| Compound | Symmetry | Case | Theory | Remark | Result |
|---|---|---|---|---|---|
| ice VIII (dihydrogen monoxide) | - | (001) plane strained biaxially by +0.5% | PBE+D3(BJ) | doubtful | minimum distance from O to its nearest neighbors 0.991 Å; d_max from O to its first coordination shell 0.991 Å |
| θ-aluminum(III) oxide | C2/m, no. 12 | - | PBEsol | - | minimum distance from O to its nearest neighbors 1.763 Å; d_max from O to its first coordination shell 2.002 Å |
| CuGaW₂O₈ | P2, no. 3 | - | PBE | - | minimum distance from O to its nearest neighbors 1.827 Å; d_max from O to its first coordination shell 2.253 Å |
| TiVO₄ | P2₁/c, no. 14 | - | LDA | - | minimum distance from O to its nearest neighbors 1.878 Å; d_max from O to its first coordination shell 1.948 Å |
| BaSrZr₂O₆ | Pmm2, no. 25 | uniaxially strained by -3% along [001] | PBEsol | doubtful | minimum distance from O to its nearest neighbors 2.024 Å; d_max from O to its first coordination shell 2.113 Å |
| Mg5Zn2O7 | C2/m | - | r2SCAN | - | minimum distance from O to its nearest neighbors 2.091 Å; d_max from O to its first coordination shell 2.157 Å |
| CdCrMnO4 | C2/c | - | PBEsol | - | minimum distance from O to its nearest neighbors 1.891 Å; d_max from O to its first coordination shell 2.226 Å |
| CaCd₂ZnO₄ | Pm, no. 6 | - | PBE | - | minimum distance from O to its nearest neighbors 1.978 Å; d_max from O to its first coordination shell 2.307 Å |
| gamma-YPS | - | - | PBEsol | - | minimum distance from O to its nearest neighbors 1.631 Å; d_max from O to its first coordination shell 1.646 Å |
| TiSi₂O₆ | C2, no. 5 | - | PBE | - | minimum distance from O to its nearest neighbors 1.632 Å; d_max from O to its first coordination shell 1.817 Å |
| disilver carbonate | C2/m, no. 12 | - | r2SCAN | - | minimum distance from O to its nearest neighbors 1.293 Å; d_max from O to its first coordination shell 1.297 Å |
| HAlO₂ | - | sheet, -1.2% in-plane uniaxial strain perpendicular to the shortest lattice vector | PBEsol | doubtful | minimum distance from O to its nearest neighbors 0.975 Å |
| ferroelectric lithium metatantalate | R3c, no. 161 | (112̄0) plane strained biaxially by +2.4% | PBEsol | doubtful | minimum distance from O to its nearest neighbors 1.895 Å |
| LiInOTe | Pmm2, no. 25 | (001) plane strained biaxially by -1.5% | PBE | doubtful | minimum distance from O to its nearest neighbors 2.154 Å; d_max from O to its first coordination shell 2.155 Å |
| MgCd₄O₅ | Cm, no. 8 | - | PBEsol | - | minimum distance from O to its nearest neighbors 1.972 Å; d_max from O to its first coordination shell 2.194 Å |
| YScGa₂O₆ | P2₁/c, no. 14 | - | PBEsol | - | minimum distance from O to its nearest neighbors 1.835 Å; d_max from O to its first coordination shell 2.249 Å |